Simulation summary

H as an interstitial at the interface of TiSi(111) on Si(001), 0.56×10¹⁴ per cm² by r2SCAN (remark: an idealized interface; this method failed its lab check) -> segregation energy (from the interior of Si) -1.99 eV, segregation energy (from the interior of TiSi) -0.52 eV, shift of the electron barrier (doped less clean) -0.03 eV
Cu as an interstitial at the interface of SiO2 on Si0.75Ge0.25(001), 1.66×10¹⁴ per cm² by HSE06 (remark: a nearly equal site gives another shift; an idealized interface; this method failed its lab check) -> segregation energy (from the interior of Si0.75Ge0.25) 0.10 eV
O as an interstitial at the interface of NiSi2(111) on Si(111), type B, 0.49×10¹⁴ per cm² by r2SCAN (remark: an idealized interface; this method failed its lab check) -> segregation energy (from the interior of Si) 0.08 eV, segregation energy (from the interior of NiSi2) -1.40 eV, shift of the electron barrier (doped less clean) -0.01 eV
H as an interstitial at the interface of Sc3Si5(11-20) on Si(001), 1.12×10¹⁴ per cm² by r2SCAN (remark: an idealized interface; this method failed its lab check) -> segregation energy (from the interior of Si) -1.64 eV, segregation energy (from the interior of Sc3Si5) -0.08 eV, partition energy (inside Sc3Si5 less inside Si) -1.56 eV, shift of the electron barrier (doped less clean) 0.00 eV
B_Si substitutional impurity at the NiSi2(001)∥Si(001) interface, 0.84 x 10^14 cm^-2 by r2SCAN (remark: a nearly equal site gives another shift; the reference site may not be converged; an idealized interface; this method failed its lab check) -> segregation energy (from the interior of Si) -0.54 eV, segregation energy (from the interior of NiSi2) -1.13 eV
Al0.25Ga0.75As/GaAs(001) heterostructure with an interfacial As atom replaced by Te, 1.56 x 10^14 cm^-2 by HSE06 -> segregation energy (from the interior of GaAs) 0.00 eV, segregation energy (from the interior of Al0.25Ga0.75As) -0.01 eV, partition energy (inside Al0.25Ga0.75As less inside GaAs) 0.01 eV
In in place of Ge or Si at the interface of Ge on Si0.25Ge0.75(001), 1.59×10¹⁴ per cm² by HSE06 (remark: the alloy is an ordered stand-in) -> segregation energy (from the interior of Si0.25Ge0.75) -0.11 eV, segregation energy (from the interior of Ge) 0.02 eV, partition energy (inside Ge less inside Si0.25Ge0.75) -0.13 eV
F in an interfacial interstitial site of the Si0.5Ge0.5/Si(001) heterostructure, 1.69 x 10^14 cm^-2 by r2SCAN (remark: the alloy is an ordered stand-in) -> segregation energy (from the interior of Si) -0.03 eV, segregation energy (from the interior of Si0.5Ge0.5) 0.03 eV, partition energy (inside Si0.5Ge0.5 less inside Si) -0.06 eV
Al in place of Si at the interface of CoSi2(110) on Si(110), 1.59×10¹⁴ per cm² by r2SCAN (remark: the contact is strongly strained; the reference site may not be converged; an idealized interface; this method failed its lab check) -> segregation energy (from the interior of Si) -1.24 eV, segregation energy (from the interior of CoSi2) -0.32 eV, partition energy (inside CoSi2 less inside Si) -0.91 eV
Ni in place of Ti at the interface of TiSi(101) on Si(001), 1.69×10¹⁴ per cm² by HSE06 (remark: another sort of site lies lower; a lone dopant may differ; an idealized interface; the same calculation in r2SCAN failed its lab check) -> segregation energy (from the interior of TiSi) -0.22 eV, shift of the electron barrier (doped less clean) 0.12 eV
Sb in place of Ge or Si at the interface of NiSi0.5Ge0.5(010) on Si0.5Ge0.5(001), 1.62×10¹⁴ per cm² by HSE06 (remark: the reference site may not be converged; an idealized interface; the same calculation in r2SCAN failed its lab check) -> segregation energy (from the interior of Si0.5Ge0.5) -0.94 eV, segregation energy (from the interior of NiSi0.5Ge0.5) -0.50 eV, partition energy (inside NiSi0.5Ge0.5 less inside Si0.5Ge0.5) -0.44 eV
C_Si at the TiSi(101)/Si(001) interface, 0.84 x 10^14 cm^-2 by r2SCAN (remark: another sort of site lies lower; an idealized interface; this method failed its lab check) -> segregation energy (from the interior of Si) -0.13 eV, segregation energy (from the interior of TiSi) -0.77 eV, shift of the electron barrier (doped less clean) 0.01 eV